Calculated properties

r2SCAN run on monoclinic HfO2 (space group P21/c, #14), La_Hf–Li_i center, charge state 0 (remark: such values missed their lab check) finished: initial-state O 1s core-level shift ΔEB with respect to the perfect crystal for the atom at 1.0 Å from the defect centre = -0.11 eV, initial-state O 1s core-level shift ΔEB with respect to the perfect crystal for the atom at 2.2 Å from the defect centre = 0.06 eV, initial-state O 1s core-level shift ΔEB with respect to the perfect crystal for the atom at 2.3 Å from the defect centre = -0.14 eV, oxygen 1s initial-state core-level shift (CLS) in binding energy with respect to the pristine crystal, for the one atom with the lower value among 2 inequivalent types 2.6 Å from the center of the defect = -0.25 eV, initial-state O 1s core-level binding energy shift relative to the pristine crystal for an atom 2.6 Å from the defect center (higher value of 2 inequivalent site types at that distance) = 0.03 eV, initial-state O 1s core-level shift ΔEB with respect to the perfect crystal for the atom at 2.9 Å from the defect centre = -0.21 eV
r2SCAN run on amorphous In-Ga oxide (In:Ga = 2:1), O atom (neighbours Ga at 1.86 Å (which has 4 O), In at 2.17 Å (5 O), In at 2.22 Å (7 O), In at 2.41 Å (7 O)), defect-free, quenched sample 4 (remark: not checked against measurements; a learned potential made the glass) finished: initial-state chemical shift of the O 1s binding energy from its mean in the defect-free film = -0.12 eV
HSE06 run on an N vacancy with added F near the interface of SiO2 on GaN(1-100), 0.5 Å into the GaN from interface 1 (remark: one site in one model; includes a wider rearrangement of the stack; not checked against measurements) finished: dissociation energy for release of a free F atom, defect charge q = +2 in both initial and final states = 4.42 eV, dissociation energy for release of a free F atom, defect charge q = +1 in both initial and final states = 3.88 eV
HSE06 at r2SCAN's lattice run on cadmium telluride CdTe, Ag_Cd–P_Te center, charge +2, Cs symmetry, local vibrational mode: the 3rd highest of 4 (remark: the structure may be metastable in r2SCAN) finished: harmonic wavenumber for a supercell of 64 lattice sites with single-k-point sampling = 263 cm^-1
PBEsol on r2SCAN geometries run on tetragonal intermetallic Ru2Al3 (space group I4/mmm, #139), vacancy-assisted sodium migration, Al-site substitutional–vacancy pair, vacancy also on the Al site (remark: not checked against measurements) finished: binding energy of the solute–vacancy pair (positive values mean binding) = 0.28 eV
r2SCAN run on Si on Ga's site with added H near the interface of Si3N4 on the polar faces of GaN, in the GaN, 3.3 Å away from interface 1 with Si3N4, gallium face (0001) (remark: one site in one model; the passivant doesn't stay bonded at the defect; not checked against measurements) finished: E_bind(H) referenced to H interstitial 4.9 Å deep in GaN, EF at valence-band maximum of GaN, positive for binding = -0.33 eV, binding energy (positive if bound) relative to interstitial H 4.9 Å into the GaN, Fermi level at mid-gap of GaN = -0.33 eV
r2SCAN run on amorphous In-Zn-O with In:Zn = 1:1, In atom (bonded to 6 O; 3.57 Å from the defect) at interstitial H (charge -1; as a hydroxyl; nearest metals In at 2.6 Å, Zn at 2.6 Å, In at 2.6 Å, In at 2.9 Å and Zn at 2.9 Å) (remark: such values missed their lab check, which had only other elements; a learned potential made the glass; metals trap two of the electrons, and in HSE06 such forms are almost never as stable as charge +1; includes a lasting rearrangement of the glass; the sign means little, as η is near 1) finished: ¹¹⁵In nuclear quadrupole coupling constant (C_Q) = 194 MHz, quadrupole asymmetry parameter η = 0.97
RPBE-D3//r2SCAN+rVV10 run on Sn(NMe2)4 adsorbed on bare bixbyite Y2O3(111), not dissociated, surface concentration 0.52E14 cm-2 (remark: not checked against measurements) finished: adsorption energy, defined as E(adsorbate/surface) − E(surface) − E(free adsorbate) = -2.46 eV
RPBE run on bulk diffusion of In in Cu (remark: the same calculation in r2SCAN missed its lab check) finished: migration energy of the In–vacancy pair on Cu sites = 0.71 eV
rev-vdW-DF2 run on the reaction CH3CH* + O* → CH2CH* + OH* on Rh(100) (remark: not checked against measurements) finished: reaction energy with each species adsorbed separately = -0.34 eV
HISS run on interstitial H near the interfaces of HfO2 on an interfacial SiO2 layer on Si(110), 3.4 Å into the Si from interface 1, the upper (110) face of Si against SiO2, bonded to 2 Si at charge +1, bonded to 1 Si at charge -1 (remark: one site in one model; its depth differs with its charge; the same calculation in HSE06 missed its lab check) finished: +1/-1 trap level above the silicon valence band edge = 1.14 eV
r2SCAN ΔSCF run on alpha-SnO (space group P4/nmm, #129), F_O–N_O center, charge 0, atom: F with 4 Sn at 2.30 to 2.44 Å, 3 O at 2.57 to 2.64 Å and 1 N at 2.75 Å, part of the defect (remark: such values missed their lab check, which had only other elements) finished: F 1s core-level shift with respect to F_O in the +1 charge state = -0.25 eV, initial-state F 1s binding-energy shift with respect to the F_O defect with charge +1 = -0.26 eV, final-state component of the F 1s CLS (vs. F_O with q = +1) = 0.01 eV
HSE06 on r2SCAN geometries run on amorphous phase of In-Ga-Zn-O with 1:4:1 cation stoichiometry, Zn atom (bonded to 4 O at 1.88 to 2.10 Å), melt-quench model no. 3, without defects (remark: such values missed their lab check; a learned potential made the glass) finished: C_Q (e²qQ/h) of ⁶⁷Zn = 23.9 MHz
r2SCAN run on amorphous InGaZnO4 with a low mass density of 5.24 g cm⁻³, O atom (bonded to 1 In, 1 Ga and 1 Zn; 2.84 Å from the defect) at an O vacancy with one H 2.5 Å away (charge -1; as H on metal; the missing O was bonded to 1 In and 2 Zn; the metals nearest to the vacant site are Zn at 1.2 Å, In at 1.9 Å, Zn at 2.8 Å, Ga at 3.1 Å and Ga at 3.4 Å) (remark: not checked against measurements; a learned potential made the glass; metals trap two of the electrons, and in HSE06 such forms are almost never as stable as charge +1; without the cell's charged background, about 0.2 eV higher per unit of positive charge; with the core hole its sign may differ) finished: initial-state chemical shift of the O 1s binding energy from its mean in the defect-free film = -0.27 eV, O 1s binding energy shift in the initial-state approximation, relative to the same atom without the defect = -0.21 eV
harmonic transition-state theory on r2SCAN+rVV10//rev-vdW-DF2 run on the reaction RuOF4* → RuOF3* + F* on Ru(0001) precovered with 15.7 Zn per nm², 1.02 nm² cell (remark: the same calculation in rev-vdW-DF2 missed its lab check on clean surfaces' barriers; the barrier may be far too high, as the path may not begin at the reactant's lowest pose; may be too fast, as any rise to the separated fragments isn't counted) finished: log10 of the reaction probability per gas-surface collision at 300 °C = 0.0
harmonic transition-state theory on RPBE//rev-vdW-DF2 run on the reaction Zr(CH3)2Cp2* → Zr(cyclo[CCHCHCHCH])(CH3)2(Cp)* + H* on Al-terminated D023-ZrAl3(110) (remark: the reactant is unbound in this method, so this means little) finished: 200 °C forward rate constant, log10(k/s⁻¹) = 2.2, 300 °C forward rate constant, log10(k/s⁻¹) = 4.0, 400 °C forward rate constant, log10(k/s⁻¹) = 5.3
HSE06 on r2SCAN geometries run on amorphous Ga-Zn-O with Ga:Zn = 2:1, O atom (bonded to 2 Ga and 1 Zn; 2.95 Å from the defect) at an O vacancy (charge 0; the missing O was bonded to 3 Ga; nearest metals Ga at 1.6 Å, Ga at 1.7 Å, Zn at 3.4 Å, Zn at 3.4 Å and Ga at 3.5 Å) (remark: such values missed their lab check; a learned potential made the glass; includes a lasting rearrangement of the glass) finished: ¹⁷O C_Q = 5.65 MHz
HSE06 on r2SCAN geometries run on amorphous Ga-Zn-O with Ga:Zn = 5:1, O atom (neighbours Ga at 1.82 Å (which has 3 O), Ga at 1.91 Å (5 O), Zn at 1.97 Å (5 O); 2.67 Å from the defect) at an O vacancy with one H 2.5 Å away (charge 0; as H on metal; the missing O was bonded to 2 Ga and 1 Zn; the metals nearest to the vacant site are Ga at 1.7 Å, Ga at 1.8 Å, Zn at 2.4 Å, Ga at 2.9 Å and Ga at 3.1 Å) (remark: not checked against measurements; a learned potential made the glass; this form is never the stable one in HSE06) finished: Fermi contact coupling A_iso of ¹⁷O = -25.9 MHz, principal ¹⁷O HFCC (smallest in magnitude) = -13.4 MHz, intermediate-magnitude principal component of the oxygen-17 hyperfine interaction = -14.2 MHz, largest-magnitude ¹⁷O A-tensor principal component = -50.0 MHz
PBEsol run on pristine m-ZrO2(-111) surface, band of the umbrella of CH3 bonded to N (mixed with the antisymmetric deformation of CH3 bonded to N; antisymmetric deformation of CH3 bonded to Si; 2 modes per cell) at the reacting site after the step SiMe3(NMe2) → SiMe3* + NMe2*, simulation cell of 1.3 nm² (remark: such values missed their lab check in r2SCAN+rVV10; the product may have lower forms) finished: intensity-weighted mean harmonic frequency = 1363 cm^-1
PBEsol on HSE06 geometries run on quartz (SiO2) (space group P3221, #154), S_O–Zr_Si center, charge -1, spin 1/2, about C1 symmetry, nucleus: Si with 3 O at 1.63 Å and 1 S at 2.02 Å, 3.37 Å from the atom with the most spin (remark: the isotropic part lacks core polarization) finished: Fermi-contact hyperfine coupling a for silicon-29 = 2.61 MHz, ²⁹Si dipolar hyperfine coupling T (A∥ = a_iso + 2T) = -2.67 MHz
r2SCAN ΔSCF run on amorphous In-Ga oxide (In:Ga = 3:1), In atom (neighbours O at 2.05, 2.06, 2.11 and 2.23 Å; H at 2.10 Å; nearest metal In at 3.30 Å; 2.1 Å from the defect) at an O vacancy holding two H (charge +2; as one H on metal and a hydroxyl; the missing O was bonded to 4 In; nearest metals In at 2.2 Å, In at 2.2 Å, In at 2.2 Å, In at 2.7 Å and In at 3.8 Å) (remark: not checked against measurements; a learned potential made the glass; without the cell's charged background, about 0.2 eV higher per unit of positive charge) finished: In 3d XPS binding energy shift vs. the mean over In atoms in the defect-free film = 0.58 eV
r2SCAN+rVV10 run on F/H-terminated AlN(10-10) (F on every top Al, H on every top N) in which 1.1 N nm⁻² have each been exchanged for 3 F, cell area 0.93 nm² (remark: a rebuilt layer, which a real surface needn't reach) finished: change in vacuum level on surface modification, aligned to the potential in the slab interior = 0.28 eV
transition-state theory with Eckart tunneling on ωB97M-V//ωB97X-D3(BJ) run on gas-phase protolysis SiH(N(CH3)2)3 + HI → SiI(N(CH3)2)3 + H2 (remark: this method missed its lab check on rates; a far lower saddle may exist) finished: high-pressure-limit log₁₀(reaction efficiency per collision) at 100 °C = -20.1, high-pressure-limit log₁₀(reaction efficiency per collision) at 200 °C = -16.9, high-pressure-limit log₁₀(reaction efficiency per collision) at 300 °C = -14.7, high-pressure-limit log₁₀(reaction efficiency per collision) at 400 °C = -13.2
ωB97X-D3(BJ) run on gas-phase protolysis Ir(acac)(CO)2 + PH3 → Ir(PH2)(CO)2 + Hacac, Hacac: acetylacetone (enol), acac: acetylacetonate finished: 298 K reaction entropy at 1 bar = 47.9 J/(mol K), ZPE contribution to the enthalpy of reaction = 5.8 kJ mol⁻¹